Simulation summary

compound & symmetry & theory & mean electron effective mass [m_e] \\
\hline
CsK2AgO2 & I4/mmm & r2SCAN+rVV10 & 0.80 \\
Na2ZnO2 & P21/c & r²SCAN & 0.34 \\